NbZn (P4/nmm)
functional: HSE06
computed band gap Eg: 0.0 eV